Calculated properties

1. dizirconium silicide (No. 140), Clᵢ: PBEsol (remark: not checked against measurements) formation energy relative to the most stable Cl site in the extreme Zr-rich limit, where a native defect has zero formation energy 3.81 eV, formation energy relative to the most stable Cl site in the extreme Si-rich limit, where a native defect has zero formation energy 0.61 eV, defect formation energy relative to the lowest-energy Cl site, with chemical potentials halfway between their extremes 1.97 eV
2. perovskite SrTiO3, (110) film clamped to the lattice of SrRuO3, space group Cc, pseudocubic axes a ≤ b, single domain at 0 K and fixed strain: PBEsol (remark: the same calculation in r2SCAN+rVV10 missed its lab check; functionals disagree on how polar it is; seems to include a switch that may be irreversible; the cell is polar, so this may be a frozen ferroelectric's response; omits the quantum motion that keeps real SrTiO3 non-polar) effective dielectric constant perpendicular to the film plane over a ±1 MV/cm field range 304, out-of-plane ΔP at 1 MV/cm (stiffer polarity) 9.99 μC cm⁻², stored energy density U (E = 1 MV/cm, out of plane, stiffer polarity) 4.26 J/cm³
3. hydroxylated monoclinic HfO₂(-111) surface (2.3 terminal OH/nm², 2.3 bridging OH/nm²), surface Hf atom (bonded to 6 O, and to N of the adsorbate; 1.8 Å below the adsorbate-free surface's top heavy atom) beside the adsorbed product of the step O-Hf(NEtMe)3* → O-HfH(NEtMe)2* + MeN=CHMe (earlier: Hf(NEtMe)4 binds at O-H and loses NEtMe as HNEtMe), coverage 0.76 per nm²: r2SCAN+rVV10 (remark: the product may have lower forms) shortest Hf-O bond distance 2.09 Å, largest bond length d(Hf–O) 2.28 Å, hafnium–nitrogen bond distance to the adsorbate 2.39 Å
4. amorphous In-Ga-Zn oxide (In:Ga:Zn = 1:3:6), Zn atom (bonded to 4 O; 3.88 Å from the defect) at an O vacancy (charge 0; the missing O was bonded to 1 In, 2 Ga and 1 Zn; nearest metals Ga at 1.6 Å, Ga at 1.7 Å, Zn at 1.8 Å, In at 2.8 Å and Ga at 3.2 Å): LAK on r2SCAN geometries (remark: such values missed their lab check; a learned potential made the glass) nuclear quadrupole coupling constant C_Q of ⁶⁷Zn 23.9 MHz
5. glassy Si₄O₅N₂, one HCl molecule, at one cell's bottleneck, in a ring of 7 Si, 3 N and 4 O atoms, centred 2.23 Å from the nearest atom of the undisturbed glass, closest contact H to O 1.62 Å: r2SCAN+rVV10 (remark: not checked against measurements; a learned potential made the glass; for the intact gas, which may also react with the glass; the top is approximate, as no saddle converged) activation energy of permeability (peak of the lowest-barrier path across the glass, gas-phase reference) 1.32 eV, overall diffusion barrier along the optimal minimum-energy path (MEP) through the glass, referenced to the lowest-energy site 1.54 eV, permeation-barrier zero-point correction ΔE_ZPE 0.08 eV
6. low-density a-InGaZnO₄ (ρ = 4.75 g/cm³), Ga atom (neighbours O at 1.79, 1.83 and 1.88 Å; H at 1.57 Å; nearest metal Ga at 3.00 Å; 1.57 Å from the defect) at interstitial H (charge -1; as H on metal; nearest metals Ga at 1.6 Å, In at 2.3 Å, Zn at 2.7 Å, Ga at 3.0 Å and Ga at 3.0 Å): HSE06 ΔSCF on r2SCAN geometries (remark: not checked against measurements; a learned potential made the glass; usually not the lowest form at this charge; includes a lasting rearrangement of the glass; without the cell's charged background, about 0.2 eV higher per unit of positive charge) E_B(Ga 2p) − ⟨E_B(Ga 2p, defect-free film)⟩ -0.55 eV
7. AlMe2(OiPr) adsorbed on amorphous Al2O3 with 7.2 OH per nm², coverage 0.90 per nm², intact: HSE06-D3//r2SCAN+rVV10 (remark: not checked against measurements; one small patch, and a learned potential made the glass; counts from the monomer, though the vapour can be largely dimers; the surface is metastable, as it has a lower form; a bond of the surface opens) energy of adsorption, negative when adsorption is favorable -2.55 eV
8. interstitial H in amorphous In-Zn-O with an In/Zn atomic ratio of 1/3, 153-atom sample no. 3, Fermi level at the conduction band minimum, against ½H2: DD-PBE0 (remark: a learned potential made the glass; the activation energy is too high, to judge by measurements) E_f + E_m (lowest formation energy, long-range migration barrier), q = +1 0.17 eV
9. titanium disilicide (No. 70), unsupported 1.98-nm-thick nanosheet with (111) faces, made, with a the shortest axis and c the longest, 32 atomic layers, both faces Si-terminated and cut 0.28 Å above the next Si layer, 300 K, current along [1-10], by projection on atomic spheres: r2SCAN (remark: partly reconstructed from the ideal cut) relative contribution of atomic layer 1 from the top (silicon) to the ballistic conductance 1.7 %, relative contribution of atomic layer 2 from the top (silicon) to the ballistic conductance 2.1 %, relative contribution of atomic layer 3 from the top (silicon) to the ballistic conductance 1.6 %, relative contribution of atomic layer 4 from the top (titanium) to the ballistic conductance 9.6 %, relative contribution of atomic layer 5 from the top (titanium) to the ballistic conductance 8.9 %, relative contribution of atomic layer 6 from the top (silicon) to the ballistic conductance 0.8 %
10. *Al(CH₃)₂Cl₂ + *RhCl₂ → *Al(CH₃)Cl₂ + *Rh(CH₃)Cl₂ on the mixed Al/Rh-terminated RhAl(110) surface: RPBE//rev-vdW-DF2 (remark: this method puts whole depositions too far uphill) Δ_rE for separately adsorbed species -0.09 eV
11. OH-containing amorphous SiO₂ (OH/Si molar ratio 1/6, cell composition Si₃₆O₇₅H₆), one NH3 molecule, at one cell's lowest site, centred 1.99 Å from the nearest atom of the undisturbed glass, closest contact N to H 1.57 Å: PBE0-D3(BJ) on r2SCAN+rVV10 geometries (remark: not checked against measurements; the glass is a bond-switching model) E_sol (vs. free gas, < 0 if bound) -0.69 eV
12. reactant complex of the gas-phase oxidative addition MoCp(CO)(NO) + NH3 → MoH(NH2)Cp(CO)(NO), singlet: ωB97X-D3(BJ) Hirshfeld group charge Q of the atoms originating from the first reactant -0.24 e
13. Al(N(CH₃)₂)F₂(ads) on IrAl(110) terminated by a mixed Al/Ir layer: rev-vdW-DF2 (remark: this method missed its lab check) E_ad (negative = bound) -2.62 eV, E_f [Al(s)/CH₄(g)/NH₃(g)/HF(g)/H₂(g) references] -3.60 eV
14. aluminium nitride, Si_Al, in its lowest form at each charge: r2SCAN (remark: not checked against measurements) P_min (q = -1, E_F at VBM), lowest principal value of the elastic dipole tensor P_ij (P > 0 for expansion) 1.0 eV, middle of the three eigenvalues of the elastic dipole P, charge state q = -1, Fermi level pinned at the VBM, P > 0 for expansion 3.7 eV, elastic dipole tensor, max. principal value (q = -1, E_F at VBM, > 0 for expansion) 8.8 eV
15. gaseous BOI, name: iodooxoboron: PBE0-D3(BJ)//ωB97X-D3(BJ) (remark: not checked against measurements) IP_vert 10.90 eV, adiabatic ionisation energy 10.88 eV, EA_adiab 0.80 eV, vertical electron detachment energy of the anion 2.43 eV
16. *CH₂NC → *CHNC + *H on the Co/Si-terminated CoSi(100) facet: r2SCAN+rVV10//rev-vdW-DF2 (remark: not checked against measurements; the slab's lower magnetic state isn't used) Δ_rE for separately adsorbed species 0.32 eV